DFT results

We ran r2SCAN on the 193Ir Mössbauer resonance in CaIrPtGa₂ [P4/nmm] and found that its Mössbauer quadrupole splitting of iridium is 4.15 mm/s, its principal EFG component Vzz at the Ir site is 26.9 ×10²¹ V/m² and its Ir quadrupolar asymmetry parameter ηQ is 0.00. When the 197Au Mössbauer resonance in YAuBi₂ [I4/mmm] is calculated with r²SCAN+rVV10, the Mössbauer quadrupole splitting of gold is -0.45 mm/s, the principal EFG component Vzz at the Au site is -4.25 ×10²¹ V/m² and the Au quadrupolar asymmetry parameter ηQ is 0.00. We ran r2SCAN on the 193Ir Mössbauer resonance in Y₂IrPd₃Ge₄ [P4̄m2] and found that its Mössbauer quadrupole splitting of iridium is -1.54 mm/s, its principal EFG component Vzz at the Ir site is -9.97 ×10²¹ V/m² and its Ir quadrupolar asymmetry parameter ηQ is 0.00. When the 193Ir Mössbauer resonance in Sc₃Ni₂Ir [P4/mmm] is calculated with r2SCAN, the Mössbauer quadrupole splitting of iridium is 0.90 mm/s, the principal EFG component Vzz at the Ir site is 5.83 ×10²¹ V/m² and the Ir quadrupolar asymmetry parameter ηQ is 0.00. When the 193Ir Mössbauer resonance in CrCoIr₂ [Cmcm] is calculated with r2SCAN, the Mössbauer quadrupole splitting of iridium is 1.31 mm/s, the principal EFG component Vzz at the Ir site is 7.91 ×10²¹ V/m² and the Ir quadrupolar asymmetry parameter ηQ is 0.67. When the 197Au Mössbauer resonance in MnPd₄Au [C2/m] is calculated with r2SCAN, the Mössbauer quadrupole splitting of gold is 0.90 mm/s, the principal EFG component Vzz at the Au site is 8.29 ×10²¹ V/m² and the Au quadrupolar asymmetry parameter ηQ is 0.42. We ran r2SCAN on the 193Ir Mössbauer spectrum of Mn2RhIr [I4/mmm] and found that its Mössbauer quadrupole splitting of iridium is 1.35 mm/s, its principal EFG component Vzz at the Ir site is 8.75 ×10²¹ V/m² and its Ir quadrupolar asymmetry parameter ηQ is 0.00. When the 193Ir Mössbauer resonance in IrPS [P2₁3] is calculated with r2SCAN, the Mössbauer quadrupole splitting of iridium is -0.86 mm/s, the principal EFG component Vzz at the Ir site is -5.56 ×10²¹ V/m² and the Ir quadrupolar asymmetry parameter ηQ is 0.00. When the 193Ir Mössbauer spectrum of Y2FeIrAl4 [Amm2] is calculated with r2SCAN, the Mössbauer quadrupole splitting of iridium is 0.88 mm/s, the principal EFG component Vzz at the Ir site is 5.49 ×10²¹ V/m² and the Ir quadrupolar asymmetry parameter ηQ is 0.49. When the 193Ir Mössbauer resonance in PaIrS₄ [Cccm] is calculated with r2SCAN, the Mössbauer quadrupole splitting of iridium is -0.95 mm/s, the principal EFG component Vzz at the Ir site is -5.89 ×10²¹ V/m² and the Ir quadrupolar asymmetry parameter ηQ is 0.51. When the 197Au Mössbauer spectrum of PdAuGe2 [P21/m] is calculated with r2SCAN, the Mössbauer quadrupole splitting of gold is 0.84 mm/s, the principal EFG component Vzz at the Au site is 7.46 ×10²¹ V/m² and the Au quadrupolar asymmetry parameter ηQ is 0.63. We ran r2SCAN on the 197Au Mössbauer resonance in Ta₂AuZn [Cmm2] and found that its Mössbauer quadrupole splitting of gold is -0.95 mm/s, its principal EFG component Vzz at the Au site is -7.85 ×10²¹ V/m² and its Au quadrupolar asymmetry parameter ηQ is 0.95. We ran r2SCAN on the 193Ir Mössbauer resonance in NiRuIr [Imm2] and found that its Mössbauer quadrupole splitting of iridium is -1.03 mm/s, its principal EFG component Vzz at the Ir site is -6.67 ×10²¹ V/m² and its Ir quadrupolar asymmetry parameter ηQ is 0.03. When the 193Ir Mössbauer resonance in IrBr₃Cl [Cc] is calculated with r²SCAN+rVV10, the Mössbauer quadrupole splitting of iridium is -2.17 mm/s, the principal EFG component Vzz at the Ir site is -13.9 ×10²¹ V/m² and the Ir quadrupolar asymmetry parameter ηQ is 0.26. When the 197Au Mössbauer resonance in K₂AuPuO₆ [I4/mmm] is calculated with r2SCAN, the Mössbauer quadrupole splitting of gold is 0.28 mm/s, the principal EFG component Vzz at the Au site is 2.63 ×10²¹ V/m² and the Au quadrupolar asymmetry parameter ηQ is 0.03. We ran r2SCAN on the 197Au Mössbauer resonance in AuRu(SO₄)₂ [P1̄] and found that its Mössbauer quadrupole splitting of gold is -2.88 mm/s, its principal EFG component Vzz at the Au site is -26.3 ×10²¹ V/m² and its Au quadrupolar asymmetry parameter ηQ is 0.45. When the 197Au Mössbauer resonance in CaAu₂Zn₄ [P4₂/mnm] is calculated with r2SCAN, the Mössbauer quadrupole splitting of gold is 3.37 mm/s, the principal EFG component Vzz at the Au site is 31.7 ×10²¹ V/m² and the Au quadrupolar asymmetry parameter ηQ is 0.13. We ran r2SCAN on the 193Ir Mössbauer spectrum of Ni5Ir2Ga [Fmmm] and found that its Mössbauer quadrupole splitting of iridium is -1.32 mm/s, its principal EFG component Vzz at the Ir site is -8.04 ×10²¹ V/m² and its Ir quadrupolar asymmetry parameter ηQ is 0.64. We ran r²SCAN+rVV10 on the 197Au Mössbauer resonance in C₁₅H₁₉AuClN₃O [P1̄] and found that its Mössbauer quadrupole splitting of gold is -6.97 mm/s, its principal EFG component Vzz at the Au site is -65.7 ×10²¹ V/m² and its Au quadrupolar asymmetry parameter ηQ is 0.01. We ran r2SCAN on the 193Ir Mössbauer resonance in TiIr [Cmcm] and found that its Mössbauer quadrupole splitting of iridium is 0.60 mm/s, its principal EFG component Vzz at the Ir site is 3.90 ×10²¹ V/m² and its Ir quadrupolar asymmetry parameter ηQ is 0.13. We ran r²SCAN+rVV10 on the 197Au Mössbauer resonance in Li₃AuI₄ [Pmn2₁] and found that its Mössbauer quadrupole splitting of gold is -0.51 mm/s, its principal EFG component Vzz at the Au site is -4.76 ×10²¹ V/m² and its Au quadrupolar asymmetry parameter ηQ is 0.20. When the 193Ir Mössbauer resonance in TaIrAu [Imm2] is calculated with r2SCAN, the Mössbauer quadrupole splitting of iridium is -1.93 mm/s, the principal EFG component Vzz at the Ir site is -11.7 ×10²¹ V/m² and the Ir quadrupolar asymmetry parameter ηQ is 0.63. When the 193Ir Mössbauer spectrum of Ba2IrAl2 [R-3m] is calculated with r2SCAN, the Mössbauer quadrupole splitting of iridium is 1.82 mm/s, the principal EFG component Vzz at the Ir site is 11.8 ×10²¹ V/m² and the Ir quadrupolar asymmetry parameter ηQ is 0.00. We ran r2SCAN on the 193Ir Mössbauer resonance in Ca₂IrGa₁₂ [P4/mmm] and found that its Mössbauer quadrupole splitting of iridium is -0.42 mm/s, its principal EFG component Vzz at the Ir site is -2.73 ×10²¹ V/m² and its Ir quadrupolar asymmetry parameter ηQ is 0.00. We ran r2SCAN on the 193Ir Mössbauer resonance in CdIrF₆ [R3̄] and found that its Mössbauer quadrupole splitting of iridium is 7.06 mm/s, its principal EFG component Vzz at the Ir site is 45.8 ×10²¹ V/m² and its Ir quadrupolar asymmetry parameter ηQ is 0.00. We ran r2SCAN on the 193Ir Mössbauer spectrum of Co3Ni4Ir2 [C2/m] and found that its Mössbauer quadrupole splitting of iridium is 0.38 mm/s, its principal EFG component Vzz at the Ir site is 2.16 ×10²¹ V/m² and its Ir quadrupolar asymmetry parameter ηQ is 0.95. We ran r2SCAN on the 197Au Mössbauer resonance in Mg₂AuGe [P4/mmm] and found that its Mössbauer quadrupole splitting of gold is 0.90 mm/s, its principal EFG component Vzz at the Au site is 8.51 ×10²¹ V/m² and its Au quadrupolar asymmetry parameter ηQ is 0.00. We ran r2SCAN on the 197Au Mössbauer resonance in Sc₂AuGa [P4/mmm] and found that its Mössbauer quadrupole splitting of gold is 0.18 mm/s, its principal EFG component Vzz at the Au site is 1.66 ×10²¹ V/m² and its Au quadrupolar asymmetry parameter ηQ is 0.00. When the 193Ir Mössbauer resonance in Y₃IrSi₂ [Pnma] is calculated with r2SCAN, the Mössbauer quadrupole splitting of iridium is 6.18 mm/s, the principal EFG component Vzz at the Ir site is 40.0 ×10²¹ V/m² and the Ir quadrupolar asymmetry parameter ηQ is 0.10. We ran r2SCAN on the 197Au Mössbauer resonance in Ba₂Pt₄AuGe₃ [P4̄m2] and found that its Mössbauer quadrupole splitting of gold is 0.85 mm/s, its principal EFG component Vzz at the Au site is 8.02 ×10²¹ V/m² and its Au quadrupolar asymmetry parameter ηQ is 0.00. We ran r2SCAN on the 197Au Mössbauer resonance in PdCuAu₂ [P4/mmm] and found that its Mössbauer quadrupole splitting of gold is 0.26 mm/s, its principal EFG component Vzz at the Au site is 2.47 ×10²¹ V/m² and its Au quadrupolar asymmetry parameter ηQ is 0.00. When the 193Ir Mössbauer resonance in SrCaIrGa [R3m] is calculated with r²SCAN+rVV10, the Mössbauer quadrupole splitting of iridium is 2.22 mm/s, the principal EFG component Vzz at the Ir site is 14.4 ×10²¹ V/m² and the Ir quadrupolar asymmetry parameter ηQ is 0.00.